{"compound": "YZn3P3", "space_group": "R3m", "method": "r2SCAN, of the electrons alone, at long wavelengths", "refractive index n": 3.449, "birefringence Δn": 0.049}
{"compound": "LiBeP", "space_group": "P4/nmm", "method": "r²SCAN", "electron DOS mass [m₀]": 0.43, "effective electron mass mn* in the direction of lowest mass [m₀]": 0.24, "heaviest principal electron mass [m₀]": 1.43, "vertical energy gap from the conduction band edge to the next band up [eV]": 1.42, "valence-band DOS effective mass [m₀]": 2.16, "hole effective mass in the lightest direction [m₀]": 0.30}